Computed values

According to BSE on r2SCAN, F7PSi (P213) (element: P) has a BSE core-exciton binding energy of the first P K-edge peak of 7.0 eV and a linear dichroism in P K-edge XAS of 0.00 Mb.
According to BSE on r2SCAN, BF6P (P213) (element: P) has a BSE core-exciton binding energy of the first P K-edge peak of 7.2 eV and a linear dichroism in P K-edge XAS of 0.00 Mb.
According to BSE on r2SCAN, F3P (Pa-3) (element: P) has a BSE core-exciton binding energy of the first P K-edge peak of 6.8 eV and a linear dichroism in P K-edge XAS of 0.00 Mb.